Calculated properties

surface reaction CH3OH_ads → CH2OH_ads + H_ads on Mo(110) with 1.7 × 10¹⁴ cm⁻² of preadsorbed C6H6, 1.75 nm² cell by harmonic transition-state theory on RPBE//rev-vdW-DF2 (remark: any barrier to entering the layer is left out) => log10 of the reaction probability per collision from the gas (300 °C, if the layer doesn't block it) -11.2
surface step Ir(acac)(CO)2* → Ir(acac)(CO)* + CO* on Al-precovered Ir(111) (11.2 Al/nm²), 1.61 nm² cell, acac: acetylacetonate by harmonic transition-state theory on r²SCAN+rVV10//rev-vdW-DF2 (remark: the same calculation in rev-vdW-DF2 missed its lab check on clean surfaces' barriers; the surface itself rearranges; the search may have missed a lower arrangement of the layer; a lower path, on which other bonds change too, may exist; DFT didn't follow the whole path; may be too fast, as any rise to the separated fragments isn't counted) => log10 of the reaction probability per collision from the gas (300 °C) 0.0
the reaction RuCp2* → Ru(cyclo[CCHCHCHCH])(Cp)* + H* on Ru(0001) precovered with 7.5 CO per nm², 1.59 nm² cell by harmonic transition-state theory on optB88-vdW//rev-vdW-DF2 (remark: the same calculation in rev-vdW-DF2 missed its lab check on clean surfaces' barriers; any barrier to entering the layer is left out; may be too fast, as any rise to the separated fragments isn't counted) => log10 of the reaction probability per collision from the gas (300 °C, if the layer doesn't block it) 0.0